Computed values

r2SCAN gives Cs3Pb2F11 (I4/mmm) a volume of 23 Å³ per atom. r²SCAN+rVV10 predicts that As2Ge2Se5 (P-3m1) has a volume of 23 Å³ per atom. a learned potential, on a structure that the potential relaxed and DFT didn't predicts that KAg2F7 (C2) has a volume by a learned potential, on a structure that it relaxed and DFT didn't of 15.45 Å³ per atom, a formation energy by a learned potential, on a structure that it relaxed and DFT didn't of -1.375 eV per atom and an energy above rivals by a learned potential, on a structure that it relaxed and DFT didn't of 38 meV per atom. r²SCAN+rVV10 gives cubic CsSrCl3 (Pm-3m) a net moment of 0.0 μB per atom. HSE06 predicts that AuS3Tl (C2/c) has a computed least direct gap of 2.42 eV. r2SCAN gives CoH7K2 (P42nm) a net moment of 0.0 μB per atom. r2SCAN gives CoFeKS2 (C222) an energy of formation of -0.8 eV per atom. r²SCAN+U predicts that KAgNiF6 (F-43m) has an energy of formation of -2.0 eV per atom. r2SCAN predicts that AgBa2InO4 (P4/mmm) has a density of 6.27 g/cm³, an energy above competing phases of 15 meV/atom and a cohesive energy of 4.64 eV/atom. G0W0 with spin-orbit coupling gives BaHfSe3 (Cmcm) a computed band gap of 1.2 eV. strained cells' stresses (r²SCAN+rVV10) gives lithium antimonate (LiSbO3) (R-3) (temperature: 300, carriers: electrons, doping: 19) a longitudinal modulus, as AMSET was given it of 131 GPa. r2SCAN predicts that Ge3O10Ti2 (P-421m) has an energy of formation of -2.4 eV per atom.